| formula | space group | functional | c_v at 298 K [J g⁻¹ K⁻¹] |
|---|---|---|---|
| In2TeS5 | P1 | r2SCAN+rVV10 | 0.354 |
| SnF₄ | I4/mmm | r2SCAN+rVV10 | 0.527 |
| Sm₃WO₆(BO₃) | P6₃ | r²SCAN | 0.321 |
| BaBr₂·2H₂O | C2/c | r²SCAN | 0.442 |
| AgAlTeSe | Cc | r2SCAN+rVV10 | 0.273 |
| LaSeF | P6₃/mmc | r²SCAN | 0.295 |
| MgZn₃S₄ | Pm | r²SCAN | 0.512 |
| Y(ClO₄)₃ | P6₃/m | r²SCAN | 0.654 |
| Ag₂Sc₂ZrS₆ | P3̄1m | r²SCAN | 0.428 |
| SrZnMn(PO4)2 | P-1 | r2SCAN+U | 0.562 |
| BaTm₂S₄ | Pnma | r2SCAN+rVV10 | 0.269 |
| OsSb2 | Pnnm | r²SCAN | 0.164 |